Calculated properties

crystal & space group & functional & theoretical offset of the lowest direct gap above the band gap E$_{g}$ in a free-standing single layer [eV] & IP of the freestanding monolayer [eV] & vacuum-level shift from one side of a freestanding layer to the other [eV] & theoretical ΔE$_{g}$ (free-standing 1L − bulk) [eV] & 2D magnetization M$_{2D}$ of a freestanding layer [μB per nm²] \\
\hline
NbNF$_{2}$ & P2$_{1}$/c & r2SCAN+rVV10 & 0.17 & 9.13 & 0.00 & -0.03 & 0 \\